Calculated properties

LDA predicts that the (11-20) surface plane of Ag1 Cu2 Sr1 [R3m, No. 160] (4.3 Å film) (remark: doubtful: it includes the strain energy of another functional's geometry) has a γ_surf of 1.24 J m-2. LDA gives the (010) surface plane of Bi1 Ca2 Mn1 O6 [C2/m, No. 12] (5.6 Å film) (remark: not the ground state; doubtful: it includes the strain energy of another functional's geometry) a γ_surf of 0.68 J m-2.